When an O atom (bonded to 3 In and 2 Ga; 3.87 Å from the defect) at interstitial H (charge +1; as a hydroxyl; nearest metals In at 2.5 Å, Ga at 2.6 Å, Ga at 2.7 Å, Zn at 2.7 Å and In at 3.0 Å) in amorphous-phase InGaZnO4 is calculated with r2SCAN meta-GGA (remark: not checked against measurements; a learned potential made the glass; without the cell's charged background, about 0.2 eV higher per unit of positive charge; with the core hole its sign may differ), the initial-state O 1s binding-energy shift (relative to its element's mean in the defect-free film) is 0.51 eV and the initial-state O 1s binding-energy shift (relative to the same atom without the defect) is 0.06 eV.